Au transport along the coincidence interface of Cu(111) with TaN(0001) of WC type, N-terminated, 4:3 coincidence cell, rotation angle 30°, TaN strained by -0.6% and -0.6% | RPBE (remark: the same calculation in r2SCAN missed its lab check; an idealized interface) | migration energy of the Au–vacancy pair on Cu sites along [-101] 1.43 eV | migration energy of the Au–vacancy pair on Cu sites along [1-21] 1.43 eV